According to GGA-PBEsol, Ba1 Br4 Ca2 I2 (C2, monoclinic) (remark: doubtful) has a hole mass (harmonic mean over directions) of 3.044 m_e.
At the r²SCAN level, Ba1 Ga2 N4 Si1 (I-42m, tetragonal) shows a lowest optical phonon at the zone centre (negative if imaginary) of 155.4 cm⁻¹, a mean lattice thermal conductivity at 300 K of 7.571 W/(m K), a lattice thermal conductivity across the c axis at 300 K of 8.291 W/(m K), a lattice thermal conductivity along the c axis at 300 K of 6.133 W/(m K) and a mean lattice thermal conductivity at 300 K with a single isotope of each element of 7.627 W/(m K).
At the mBJ level, Bi1 Cl6 Ga1 (P312, trigonal) shows a calculated smallest direct gap of 4.627 eV.
According to mTASK, Cl6 Rb2 S1 (Fm-3m, cubic) has a calculated band gap of 2.84 eV.
According to HSEsol, Mg1 Rh2 Zn1 Zr2 (Imma, orthorhombic) has a calculated band gap of 0.00 eV.
According to PET-OMat-S (machine-learned potential), Al2 Cu1 Ti1 (P4/mmm, tetragonal) has a shear modulus (Hill average) of 70.58 GPa, a Young's modulus (Hill average) of 175.5 GPa, an elastic constant C11 of 186.5 GPa, an elastic constant C12 of 70.39 GPa, an elastic constant C13 of 84.32 GPa and an elastic constant C33 of 174.9 GPa.
According to r²SCAN, TaZrWMo (P4mm) has a phonon-limited resistivity at 300 K of 17.2 μΩ cm.
At the GGA-PBEsol level, C1 Si2 Sr1 Ta2 (P4/mmm, tetragonal) shows a formation energy of -0.47 eV per atom.